Relaxed structures from a DFT study of vanadium on Sn's site in free-standing monolayer 1T-SnS2

They can include metastable forms and reference structures, such as a clean host or a free molecule. Learned potentials proposed many of the starting structures, and made any amorphous part.

A slab (S72Sn35V, charge +2, net moment 1 μB), relaxed in r2SCAN+rVV10:
108
Lattice="21.931 0 0 -10.9655 18.9928 0 0 0 19" pbc="T T F"
S 3.757 4.282 7.705
S 7.359 4.226 7.824
S 18.178 4.263 7.78
S 5.504 7.417 7.825
S 9.156 7.389 7.848
S 12.8 13.591 7.755
S 5.469 1.037 7.877
S 9.141 1.044 7.89
S 12.806 1.048 7.905
S 16.486 1.048 7.926
S -0.03 4.149 7.887
S 10.982 4.214 7.873
S 14.608 4.212 7.883
S -1.837 7.373 7.891
S 1.817 7.376 7.854
S 12.797 7.379 7.867
S 16.437 7.398 7.878
S -0.012 10.548 7.902
S 10.962 10.529 7.851
S 14.634 10.533 7.877
S -3.661 10.554 7.918
S 3.646 10.554 7.877
S 7.32 10.568 7.861
S -5.496 13.736 7.925
S -1.842 13.72 7.925
S 1.815 13.717 7.906
S 5.478 13.723 7.886
S 9.152 13.748 7.873
S -3.68 16.88 7.926
S -0.01 16.876 7.914
S 3.659 16.883 7.908
S 7.322 16.891 7.896
S 1.718 1.003 8.036
S -7.36 16.937 7.972
S 11.059 17.04 8.049
S 20.276 1.03 8.141
Sn 2.022 3.242 9.083
Sn 12.796 15.602 9.134
Sn 19.909 3.292 9.182
Sn 5.566 3.191 9.271
Sn 9.166 3.167 9.336
Sn 0.008 6.348 9.335
Sn 7.334 6.348 9.298
Sn 10.968 6.328 9.338
Sn 14.604 6.331 9.346
Sn 3.693 6.371 9.274
Sn 18.24 6.375 9.339
Sn 1.828 9.507 9.348
Sn 5.488 9.509 9.324
Sn 9.135 9.487 9.328
Sn 12.79 9.479 9.335
Sn 10.938 12.611 9.312
Sn 14.641 12.613 9.346
Sn 7.295 12.655 9.34
Sn 7.328 0.003 9.369
Sn 3.683 0.077 9.411
Sn 12.783 3.16 9.363
Sn 16.39 3.159 9.359
Sn -1.825 9.506 9.375
Sn 16.444 9.495 9.37
Sn -3.651 12.664 9.393
Sn -0.001 12.664 9.383
Sn 3.648 12.661 9.359
Sn -5.476 15.835 9.413
Sn -1.827 15.826 9.395
Sn 1.822 15.821 9.379
Sn 5.472 15.815 9.367
Sn 9.103 15.809 9.381
V 10.92 18.933 9.419
Sn 0.003 18.985 9.37
Sn 3.645 18.978 9.38
Sn 7.295 18.959 9.426
S 1.823 5.168 10.71
S 5.485 5.288 10.737
S 7.311 2.132 10.8
S 10.964 2.111 10.829
S 14.626 2.106 10.846
S 18.339 2.161 10.806
S 3.679 2.255 10.756
S -1.806 5.212 10.779
S 9.13 5.281 10.791
S 12.794 5.276 10.818
S 16.462 5.271 10.803
S -3.648 8.426 10.84
S 0.01 8.413 10.823
S 3.65 8.412 10.789
S 7.309 8.439 10.786
S 10.963 8.442 10.801
S 14.616 8.436 10.819
S -5.494 11.608 10.849
S 1.829 11.592 10.833
S 5.48 11.591 10.812
S 9.139 11.609 10.801
S 12.784 11.614 10.787
S 7.304 14.744 10.833
S -7.393 14.811 10.793
S 3.656 14.764 10.837
S 11.029 14.785 10.752
S -1.838 17.944 10.847
S 1.822 17.933 10.846
S 9.176 17.909 10.773
S -1.827 11.598 10.854
S -3.672 14.774 10.87
S -0.004 14.768 10.855
S 5.474 17.927 10.86
S -5.504 17.968 10.861
S -9.246 18.276 11.048
S 0.659 1 11.295

A slab (S72Sn35V, charge +2, net moment 3 μB), relaxed in r2SCAN+rVV10:
108
Lattice="21.931 0 0 -10.9655 18.9928 0 0 0 19" pbc="T T F"
S 3.774 4.29 7.649
S 18.167 4.273 7.663
S 12.796 13.567 7.653
S 12.801 1.049 7.838
S 16.47 1.048 7.829
S 5.502 1.078 7.778
S 9.148 1.054 7.824
S 0.003 4.173 7.768
S 7.359 4.236 7.78
S 10.978 4.217 7.817
S 14.6 4.214 7.803
S -1.833 7.383 7.79
S 1.831 7.387 7.787
S 5.508 7.417 7.783
S 9.153 7.386 7.803
S 12.792 7.374 7.801
S 16.433 7.399 7.789
S 10.956 10.513 7.787
S 14.631 10.523 7.791
S -3.661 10.555 7.827
S -0.006 10.554 7.829
S 3.651 10.557 7.828
S 7.311 10.553 7.816
S -5.494 13.731 7.814
S -1.839 13.724 7.843
S 1.818 13.719 7.847
S 5.476 13.721 7.837
S 9.126 13.695 7.794
S -3.677 16.891 7.833
S -0.009 16.88 7.847
S 3.655 16.878 7.844
S 7.312 16.887 7.825
S -7.365 16.953 7.834
S 10.966 16.915 7.86
S 1.729 1.027 7.967
S 20.25 1.031 7.964
Sn 2.023 3.275 9.009
Sn 19.917 3.263 9.017
Sn 12.766 15.614 8.989
Sn 3.717 0.091 9.249
Sn 5.568 3.205 9.229
Sn 0.002 6.352 9.237
Sn 3.693 6.383 9.224
Sn 18.246 6.367 9.234
Sn 10.94 12.598 9.236
Sn 14.634 12.615 9.241
V 10.951 18.859 9.179
Sn 7.338 0.006 9.286
Sn 9.168 3.17 9.283
Sn 12.788 3.16 9.296
Sn 16.395 3.159 9.262
Sn 10.972 6.327 9.285
Sn 14.609 6.33 9.269
Sn 7.338 6.351 9.26
Sn -1.828 9.508 9.287
Sn 1.825 9.512 9.287
Sn 5.488 9.51 9.283
Sn 9.136 9.483 9.282
Sn 12.793 9.474 9.266
Sn 16.445 9.493 9.281
Sn 7.293 12.645 9.289
Sn -3.655 12.665 9.299
Sn -0.004 12.667 9.314
Sn 3.647 12.665 9.308
Sn -5.487 15.832 9.288
Sn -1.831 15.826 9.314
Sn 1.821 15.824 9.318
Sn 5.473 15.822 9.31
Sn 9.113 15.777 9.263
Sn 0.008 18.987 9.306
Sn 3.651 18.981 9.306
Sn 7.311 18.986 9.312
S -1.8 5.181 10.647
S 1.816 5.179 10.643
S 11.033 14.773 10.65
S 7.304 2.122 10.739
S 3.65 2.209 10.676
S 18.346 2.169 10.691
S 5.476 5.286 10.697
S 9.135 5.277 10.746
S 16.473 5.268 10.71
S -3.645 8.419 10.744
S 0 8.408 10.741
S 3.644 8.418 10.742
S 7.308 8.438 10.747
S 10.971 8.44 10.746
S 14.625 8.435 10.742
S 9.145 11.605 10.745
S 12.793 11.613 10.705
S -7.41 14.827 10.658
S 9.198 17.935 10.66
S -5.531 17.971 10.745
S 10.966 2.109 10.768
S 14.635 2.11 10.766
S 12.804 5.274 10.753
S -5.499 11.616 10.751
S -1.837 11.6 10.77
S 1.82 11.595 10.773
S 5.478 11.597 10.768
S -3.69 14.782 10.77
S -0.014 14.771 10.785
S 3.655 14.77 10.782
S 7.322 14.758 10.761
S -1.848 17.942 10.774
S 1.826 17.937 10.781
S 5.493 17.943 10.774
S -9.214 18.116 10.927
S 0.538 0.659 11.351

A slab (S72Sn35V, charge +2, net moment 1 μB), relaxed in r2SCAN+rVV10:
108
Lattice="21.931 0 0 -10.9655 18.9928 0 0 0 19" pbc="T T F"
S 11.021 17.06 7.889
S 16.464 1.021 8.047
S 20.162 0.954 7.999
S 0.055 4.24 8.02
S 14.621 4.21 8.026
S 18.29 4.199 7.988
S -1.823 7.392 8.039
S 12.792 7.389 8.04
S 16.451 7.383 8.033
S 5.399 1.026 8.141
S 9.108 1.048 8.09
S 12.789 1.045 8.068
S 3.654 4.206 8.078
S 7.298 4.207 8.073
S 10.96 4.214 8.054
S 1.841 7.387 8.072
S 5.486 7.387 8.065
S 9.137 7.387 8.052
S -3.661 10.565 8.068
S 0.001 10.557 8.075
S 3.658 10.56 8.083
S 7.315 10.572 8.071
S 10.965 10.573 8.053
S 14.616 10.571 8.064
S -5.498 13.742 8.114
S -1.839 13.727 8.096
S 1.828 13.721 8.095
S 5.489 13.726 8.114
S 9.139 13.795 8.12
S 12.792 13.792 8.119
S 7.33 16.844 8.115
S -7.33 16.905 8.146
S -3.68 16.891 8.123
S -0.011 16.883 8.094
S 3.66 16.875 8.094
S 1.602 1.033 8.174
V 10.867 18.811 9.043
Sn -1.799 3.182 9.409
Sn 14.605 -0.001 9.541
Sn 9.146 3.167 9.538
Sn 12.795 3.166 9.515
Sn 16.451 3.161 9.468
Sn -3.652 6.328 9.485
Sn 7.321 6.332 9.53
Sn 10.971 6.328 9.512
Sn 14.623 6.325 9.495
Sn -0.01 6.373 9.515
Sn 3.675 6.369 9.546
Sn -5.478 9.486 9.522
Sn -1.833 9.506 9.53
Sn 1.825 9.51 9.545
Sn 5.484 9.501 9.542
Sn 9.142 9.491 9.522
Sn 12.796 9.489 9.515
Sn 10.967 12.652 9.527
Sn 7.279 18.958 9.534
Sn 7.312 0.001 9.586
Sn 10.96 0.002 9.553
Sn 5.5 3.165 9.559
Sn 1.862 3.305 9.585
Sn -7.294 12.639 9.565
Sn 7.289 12.639 9.571
Sn -3.649 12.656 9.563
Sn -0.006 12.663 9.554
Sn 3.639 12.655 9.567
Sn -5.446 15.815 9.612
Sn -1.822 15.826 9.575
Sn 1.809 15.825 9.564
Sn 5.429 15.812 9.591
Sn -9.033 15.796 9.678
Sn 9.009 15.774 9.701
Sn -7.301 18.952 9.689
S 0.046 1.892 10.684
S -9.372 18.001 10.831
S 9.34 18.019 10.796
S 18.375 2.084 10.916
S -1.803 5.219 10.942
S 16.48 5.246 10.948
S 3.606 2.12 11.025
S 7.304 2.114 11.028
S 10.977 2.116 11.002
S 14.66 2.115 10.975
S 1.813 5.32 11.037
S 5.473 5.277 11.006
S 9.143 5.279 10.994
S 12.81 5.274 10.974
S -3.647 8.411 10.98
S -0.009 8.439 11.002
S 3.655 8.449 11.016
S 7.315 8.444 10.995
S 10.971 8.446 10.982
S 14.627 8.429 10.977
S -5.478 11.586 11.018
S -1.828 11.596 11.019
S 1.817 11.601 11.027
S 5.475 11.597 11.031
S 9.146 11.62 11.003
S 12.785 11.616 11.001
S -0.004 14.767 11.035
S 3.63 14.766 11.047
S 10.958 14.824 10.998
S -1.829 17.94 11.038
S 1.832 17.943 11.021
S 5.499 17.937 11.029
S 7.248 14.749 11.111
S -7.273 14.751 11.101
S -3.641 14.76 11.054
S -5.488 17.921 11.101

A slab (S72Sn35V, net moment 1 μB), relaxed in r2SCAN+rVV10:
108
Lattice="21.931 0 0 -10.9655 18.9928 0 0 0 19" pbc="T T F"
S 5.465 1.045 8.048
S 16.465 1.047 8.04
S 9.133 1.05 8.047
S 12.798 1.051 8.045
S 7.303 4.218 8.042
S 10.965 4.219 8.039
S 14.628 4.219 8.04
S 9.135 7.389 8.039
S 12.796 7.389 8.04
S 7.309 10.561 8.048
S 10.966 10.561 8.035
S 9.139 13.749 8.047
S -7.317 16.866 8.046
S 7.307 16.868 8.035
S 10.959 16.98 7.999
S 1.754 1.008 8.088
S 20.178 1.008 8.055
S -0.005 4.219 8.057
S 3.628 4.205 8.061
S 18.306 4.203 8.062
S -1.824 7.384 8.066
S 1.822 7.382 8.064
S 5.473 7.383 8.052
S 16.458 7.383 8.053
S -3.652 10.552 8.063
S -0.001 10.55 8.067
S 3.651 10.551 8.061
S 14.622 10.563 8.051
S -5.481 13.72 8.064
S -1.828 13.716 8.064
S 1.827 13.716 8.063
S 5.479 13.719 8.058
S 12.792 13.758 8.056
S -3.661 16.879 8.056
S -0.001 16.879 8.055
S 3.658 16.879 8.053
V 10.94 18.906 9.224
Sn 7.297 0.002 9.515
Sn 10.966 0.002 9.513
Sn 14.634 0.001 9.511
Sn -1.788 3.143 9.548
Sn 1.792 3.138 9.543
Sn 5.468 3.16 9.505
Sn 9.134 3.165 9.505
Sn 12.798 3.165 9.503
Sn 16.463 3.16 9.5
Sn -3.646 6.318 9.525
Sn -0.001 6.324 9.535
Sn 3.647 6.317 9.524
Sn 7.306 6.329 9.507
Sn 10.966 6.331 9.5
Sn 14.625 6.329 9.507
Sn -5.481 9.495 9.52
Sn -1.827 9.492 9.533
Sn 1.827 9.492 9.531
Sn 5.481 9.494 9.518
Sn 9.139 9.502 9.503
Sn 12.792 9.501 9.504
Sn -7.312 12.671 9.521
Sn -3.655 12.661 9.532
Sn 0 12.661 9.531
Sn 3.655 12.661 9.528
Sn 7.312 12.672 9.516
Sn 10.965 12.678 9.49
Sn -5.481 15.829 9.53
Sn -1.829 15.829 9.525
Sn 1.828 15.829 9.524
Sn 5.481 15.829 9.526
Sn -9.116 15.865 9.549
Sn 9.122 15.863 9.523
Sn -7.346 18.988 9.513
Sn 7.345 18.987 9.499
S 9.281 18.019 10.845
S -0.001 1.938 10.862
S -9.282 18.02 10.853
S 3.648 2.104 10.977
S 7.304 2.113 10.973
S 10.967 2.114 10.971
S 14.63 2.112 10.969
S 18.29 2.099 10.968
S -1.82 5.265 11
S 1.819 5.262 10.997
S 5.484 5.27 10.977
S 9.139 5.277 10.968
S 12.793 5.276 10.968
S 16.448 5.267 10.976
S -3.658 8.435 10.99
S 0 8.44 10.998
S 3.657 8.435 10.988
S 7.316 8.444 10.974
S 10.965 8.446 10.967
S 14.616 8.443 10.974
S -5.49 11.607 10.989
S -1.829 11.606 10.997
S 1.83 11.606 10.995
S 5.49 11.609 10.985
S 9.148 11.622 10.968
S 12.782 11.62 10.97
S -7.31 14.78 11.001
S -3.655 14.775 10.994
S 0 14.776 10.992
S 3.656 14.775 10.991
S 7.316 14.784 10.989
S 10.964 14.814 10.952
S -5.505 17.94 10.981
S -1.833 17.943 10.981
S 1.834 17.943 10.979
S 5.508 17.942 10.974

A slab (S72Sn35V, net moment 3 μB), relaxed in r2SCAN+rVV10:
108
Lattice="21.931 0 0 -10.9655 18.9928 0 0 0 19" pbc="T T F"
S 12.785 1.048 8.045
S 16.45 1.037 8.022
S 0.051 4.248 7.982
S 3.689 4.236 8.039
S 10.963 4.213 8.042
S 14.619 4.211 8.012
S 18.272 4.218 7.958
S -1.826 7.403 7.991
S 1.845 7.4 8.024
S 5.494 7.393 8.035
S 9.14 7.381 8.034
S 12.794 7.381 8.018
S 16.45 7.387 7.999
S 10.966 10.547 8.022
S -3.658 10.567 8.019
S 0 10.565 8.027
S 3.656 10.558 8.036
S 7.309 10.552 8.031
S 14.623 10.556 8.019
S -5.489 13.74 8.044
S -1.836 13.732 8.048
S 1.82 13.724 8.046
S 5.473 13.714 8.04
S 9.13 13.709 8.028
S 12.794 13.724 8.032
S 3.645 16.876 8.045
S 7.293 16.86 8.03
S 5.434 1.049 8.116
S 20.17 0.956 8.07
S 9.117 1.052 8.072
S 7.31 4.213 8.061
S -7.321 16.927 8.083
S -3.675 16.896 8.08
S -0.014 16.886 8.059
S 10.95 16.925 8.088
S 1.702 1.029 8.244
Sn 20.116 3.135 9.362
Sn -3.647 6.32 9.446
Sn 10.963 0 9.525
Sn 5.5 3.166 9.549
Sn 9.147 3.165 9.525
Sn 12.804 3.161 9.499
Sn 16.463 3.153 9.458
Sn 1.882 3.261 9.502
Sn -0.009 6.346 9.454
Sn 7.321 6.335 9.51
Sn 10.975 6.329 9.496
Sn 14.63 6.325 9.471
Sn 3.674 6.364 9.503
Sn -5.482 9.494 9.476
Sn -1.833 9.505 9.478
Sn 1.826 9.509 9.494
Sn 5.49 9.509 9.502
Sn 9.143 9.498 9.495
Sn 12.798 9.495 9.483
Sn -3.664 12.669 9.503
Sn -0.006 12.67 9.506
Sn 3.654 12.668 9.507
Sn 7.312 12.664 9.5
Sn 10.963 12.662 9.488
Sn 14.613 12.666 9.495
Sn -5.502 15.834 9.541
Sn -1.837 15.832 9.531
Sn 1.824 15.831 9.517
Sn 5.485 15.826 9.51
Sn 9.138 15.826 9.499
Sn 12.765 15.839 9.511
V 10.904 18.888 9.503
Sn 3.663 18.989 9.504
Sn 7.335 18.975 9.487
Sn 7.297 0.002 9.556
Sn -7.345 18.988 9.638
S 0.037 1.991 10.76
S 18.319 2.123 10.916
S -1.81 5.232 10.886
S 16.47 5.265 10.921
S -3.648 8.422 10.93
S -0.007 8.438 10.942
S 14.63 8.431 10.942
S -9.256 17.943 10.932
S 9.18 17.944 10.913
S 7.323 2.12 11.012
S 10.98 2.115 10.983
S 14.644 2.117 10.955
S 3.653 2.166 11.02
S 1.823 5.313 10.965
S 5.485 5.297 10.98
S 9.149 5.282 10.976
S 12.81 5.276 10.954
S 7.316 8.445 10.966
S 10.975 8.438 10.956
S 3.656 8.455 10.969
S -5.486 11.597 10.955
S -1.834 11.602 10.961
S 1.822 11.607 10.969
S 5.484 11.607 10.97
S 9.141 11.597 10.96
S 12.792 11.595 10.954
S 10.955 14.745 10.969
S -7.326 14.764 10.977
S -3.664 14.767 10.989
S -0.004 14.771 10.984
S 3.652 14.772 10.978
S 7.308 14.762 10.971
S -5.484 17.932 11.042
S -1.828 17.94 11.002
S 1.831 17.942 10.981
S 5.489 17.942 10.966

A slab (S72Sn35V, charge +1), relaxed in r2SCAN+rVV10:
108
Lattice="21.931 0 0 -10.9655 18.9928 0 0 0 19" pbc="T T F"
S 1.723 0.995 7.989
S 20.211 0.996 7.987
S 9.126 1.05 8.048
S 12.803 1.052 8.045
S 7.298 4.212 8.035
S 10.966 4.217 8.036
S 14.634 4.215 8.037
S 5.472 7.376 8.043
S 9.136 7.385 8.031
S 12.798 7.387 8.037
S 7.312 10.561 8.035
S 10.968 10.563 8.028
S 5.485 13.723 8.049
S 9.143 13.767 8.044
S 7.31 16.886 8.04
S 10.968 17.003 7.982
S 5.436 1.032 8.063
S 16.495 1.035 8.056
S 0 4.222 8.059
S 3.611 4.191 8.062
S 18.321 4.194 8.064
S -1.824 7.381 8.071
S 1.822 7.379 8.066
S 16.459 7.379 8.055
S -0.002 10.549 8.068
S -3.654 10.552 8.067
S 3.652 10.55 8.051
S 14.622 10.562 8.051
S -5.484 13.723 8.068
S -1.831 13.718 8.069
S 1.826 13.718 8.059
S 12.794 13.767 8.053
S -7.306 16.884 8.052
S -3.662 16.882 8.068
S -0.002 16.881 8.058
S 3.661 16.884 8.055
V 0.001 0.004 8.957
Sn 10.966 0 9.516
Sn 5.474 3.161 9.498
Sn 9.136 3.166 9.503
Sn 12.796 3.166 9.503
Sn 16.457 3.16 9.498
Sn -3.653 6.332 9.53
Sn 3.654 6.332 9.522
Sn 7.31 6.329 9.499
Sn 10.966 6.331 9.497
Sn 14.622 6.329 9.508
Sn 0 6.354 9.544
Sn -5.483 9.497 9.525
Sn -1.829 9.502 9.539
Sn 1.829 9.502 9.53
Sn 5.484 9.497 9.508
Sn 9.14 9.498 9.494
Sn 12.792 9.498 9.503
Sn -7.309 12.664 9.523
Sn -3.651 12.658 9.538
Sn 0 12.662 9.532
Sn 3.652 12.658 9.52
Sn 7.31 12.664 9.506
Sn 10.966 12.672 9.485
Sn -5.464 15.816 9.542
Sn -1.822 15.826 9.534
Sn 1.823 15.826 9.525
Sn 5.465 15.816 9.524
Sn 9.098 15.846 9.544
Sn -3.655 18.991 9.526
Sn 3.656 18.991 9.516
Sn -1.791 3.196 9.567
Sn 1.792 3.196 9.568
Sn -9.097 15.846 9.552
Sn -7.303 18.946 9.565
Sn 7.304 18.946 9.556
S 0 1.884 10.769
S -9.333 18.049 10.766
S 9.331 18.047 10.761
S 10.963 14.824 10.945
S 3.61 2.084 10.96
S 7.292 2.11 10.973
S 10.966 2.112 10.972
S 14.64 2.107 10.97
S 18.321 2.081 10.956
S -1.813 5.275 11.018
S 1.816 5.277 11.015
S 5.474 5.261 10.971
S 9.134 5.275 10.965
S 12.795 5.273 10.968
S 16.458 5.258 10.976
S -3.656 8.436 10.997
S 0.003 8.448 11.006
S 3.66 8.438 10.985
S 7.312 8.442 10.964
S 10.963 8.447 10.963
S 14.617 8.441 10.976
S -5.49 11.61 10.995
S -1.826 11.608 11.004
S 1.832 11.608 10.995
S 5.49 11.61 10.976
S 9.145 11.625 10.959
S 12.781 11.625 10.968
S -7.308 14.786 11.009
S -3.65 14.771 11.006
S 0.003 14.774 10.998
S 3.654 14.769 10.99
S 7.306 14.784 10.994
S -5.49 17.926 11.014
S -1.83 17.942 10.991
S 1.833 17.94 10.984
S 5.491 17.923 11.002

A slab (S72Sn35V, charge +1, net moment 2 μB), relaxed in r2SCAN+rVV10:
108
Lattice="21.931 0 0 -10.9655 18.9928 0 0 0 19" pbc="T T F"
S 18.167 4.306 7.878
S 12.813 13.579 7.879
S 7.284 16.867 7.924
S 9.146 1.048 8.03
S 1.829 1.056 8.033
S 5.513 1.061 8.018
S 12.791 1.053 8.017
S 16.449 1.063 7.981
S 20.192 1.078 8.042
S 3.676 4.244 8.016
S 7.35 4.243 7.996
S 10.977 4.225 8.011
S 14.6 4.229 7.998
S 5.481 7.397 8.029
S 9.148 7.394 8.011
S 12.797 7.388 8.012
S 16.444 7.412 8.028
S 10.963 10.53 7.998
S 14.641 10.536 8.029
S 7.308 10.551 8.016
S 5.462 13.7 8
S 9.146 13.714 7.981
S 3.63 16.873 8.001
S 11.029 16.948 8.043
S 0.035 4.144 8.1
S -1.813 7.374 8.07
S 1.817 7.363 8.075
S -0.008 10.54 8.084
S 3.635 10.537 8.051
S -3.651 10.554 8.084
S -5.486 13.736 8.072
S -1.842 13.716 8.085
S 1.804 13.703 8.053
S -3.68 16.885 8.077
S -0.023 16.872 8.052
S -7.36 16.952 8.103
Sn 19.916 3.261 9.221
Sn 12.782 15.617 9.222
V 10.923 18.969 9.262
Sn 16.404 3.157 9.443
Sn 10.937 12.628 9.444
Sn 5.48 15.826 9.438
Sn 9.118 15.85 9.419
Sn 7.322 18.965 9.419
Sn 7.318 0.019 9.515
Sn 10.968 -0.002 9.5
Sn 3.666 0.13 9.503
Sn 1.946 3.111 9.501
Sn 5.558 3.209 9.455
Sn 9.168 3.171 9.481
Sn 12.791 3.162 9.481
Sn 3.676 6.328 9.513
Sn 10.97 6.333 9.484
Sn 14.612 6.333 9.481
Sn 7.33 6.354 9.48
Sn 18.253 6.364 9.486
Sn -5.484 9.496 9.526
Sn 1.828 9.489 9.543
Sn 5.483 9.499 9.498
Sn 9.134 9.497 9.481
Sn 12.791 9.487 9.481
Sn 14.638 12.625 9.487
Sn -0.002 12.661 9.548
Sn 3.649 12.659 9.503
Sn 7.298 12.666 9.462
Sn -1.834 15.831 9.545
Sn 1.822 15.823 9.504
Sn 3.653 18.98 9.463
Sn 0.016 6.312 9.55
Sn -1.822 9.495 9.551
Sn -3.654 12.668 9.552
Sn -5.491 15.851 9.553
S 9.198 17.972 10.756
S 14.64 2.104 10.938
S 18.343 2.146 10.851
S -1.836 5.17 10.91
S 9.153 5.285 10.947
S 12.802 5.275 10.949
S 16.456 5.257 10.924
S 10.969 8.449 10.948
S 9.142 11.626 10.938
S 12.78 11.622 10.924
S -7.406 14.817 10.912
S 3.671 14.781 10.946
S 7.32 14.779 10.905
S 11.03 14.813 10.851
S 5.494 17.943 10.904
S 7.353 2.137 10.953
S 10.986 2.115 10.958
S 3.829 2.211 10.992
S 1.827 5.197 10.985
S 5.527 5.3 10.952
S -3.658 8.421 10.998
S -0.001 8.413 11.016
S 3.66 8.423 10.986
S 14.613 8.437 10.965
S 7.324 8.457 10.957
S -5.502 11.614 10.999
S -1.832 11.604 11.019
S 1.834 11.604 10.998
S 5.49 11.609 10.955
S -3.68 14.785 11.017
S 0.001 14.778 10.999
S 1.834 17.942 10.956
S -5.551 17.976 10.986
S -1.841 17.95 10.988
S 0.483 1.466 11.122
S -9.454 18.675 11.12

A slab (S72Sn35V, charge +1, net moment 2 μB), relaxed in r2SCAN+rVV10:
108
Lattice="21.931 0 0 -10.9655 18.9928 0 0 0 19" pbc="T T F"
S 10.986 16.969 7.946
S 20.159 0.929 8.049
S 12.782 1.045 8.048
S 16.446 1.033 8.021
S 0.05 4.234 7.992
S 3.677 4.224 8.035
S 10.962 4.212 8.036
S 14.621 4.209 8.011
S 18.283 4.2 7.964
S -1.827 7.395 8.001
S 1.842 7.392 8.029
S 5.493 7.394 8.031
S 9.14 7.385 8.029
S 12.793 7.386 8.018
S 16.452 7.382 8.006
S -3.661 10.566 8.037
S -0.002 10.562 8.037
S 3.656 10.56 8.044
S 7.315 10.566 8.036
S 10.968 10.559 8.022
S 14.619 10.565 8.035
S 5.413 1.037 8.112
S 9.107 1.048 8.072
S 7.306 4.21 8.053
S -5.495 13.741 8.082
S -1.842 13.73 8.065
S 1.822 13.723 8.059
S 5.478 13.719 8.065
S 9.139 13.756 8.056
S 12.796 13.767 8.076
S 7.315 16.837 8.055
S -7.343 16.898 8.117
S -3.685 16.892 8.095
S -0.017 16.884 8.068
S 3.652 16.875 8.057
S 1.649 1.021 8.235
V 10.879 18.702 9.256
Sn -1.805 3.135 9.375
Sn 10.956 0.001 9.53
Sn 14.615 -0.002 9.511
Sn 5.501 3.167 9.539
Sn 9.145 3.166 9.519
Sn 12.799 3.163 9.498
Sn 16.459 3.157 9.46
Sn 1.885 3.289 9.52
Sn -3.645 6.314 9.454
Sn 7.321 6.335 9.503
Sn 10.973 6.327 9.492
Sn 14.627 6.324 9.473
Sn -0.011 6.353 9.464
Sn 3.675 6.368 9.503
Sn -5.477 9.484 9.491
Sn -1.832 9.502 9.491
Sn 1.824 9.507 9.502
Sn 5.486 9.506 9.504
Sn 9.142 9.494 9.494
Sn 12.797 9.49 9.49
Sn -7.301 12.646 9.53
Sn -3.656 12.661 9.53
Sn -0.007 12.666 9.519
Sn 3.644 12.661 9.524
Sn 7.298 12.653 9.52
Sn 10.964 12.654 9.487
Sn -1.832 15.83 9.546
Sn 1.815 15.828 9.53
Sn 5.454 15.82 9.538
Sn 7.307 18.985 9.484
Sn 3.611 0 9.635
Sn 7.292 0.003 9.56
Sn -9.074 15.809 9.617
Sn -5.475 15.828 9.578
Sn 9.06 15.807 9.578
S 0.078 1.89 10.677
S 18.341 2.118 10.914
S -1.796 5.212 10.898
S 16.473 5.26 10.925
S -3.643 8.409 10.944
S 14.627 8.431 10.949
S -9.331 17.961 10.898
S 9.242 17.99 10.864
S 7.312 2.119 11.007
S 10.976 2.116 10.982
S 14.65 2.115 10.957
S 3.637 2.162 11.011
S 1.818 5.316 10.981
S 5.48 5.293 10.974
S 9.144 5.283 10.971
S 12.808 5.276 10.953
S -0.007 8.435 10.954
S 7.315 8.449 10.964
S 10.971 8.444 10.956
S 3.655 8.452 10.974
S -5.48 11.583 10.983
S -1.83 11.595 10.981
S 1.82 11.601 10.983
S 5.48 11.601 10.986
S 9.145 11.615 10.965
S 12.782 11.61 10.968
S -3.653 14.765 11.019
S -0.004 14.768 10.999
S 3.642 14.769 11
S 7.281 14.755 11.026
S 10.945 14.808 10.956
S -1.837 17.94 11.01
S 1.83 17.941 10.989
S 5.5 17.943 10.976
S -7.292 14.744 11.052
S -5.511 17.937 11.054
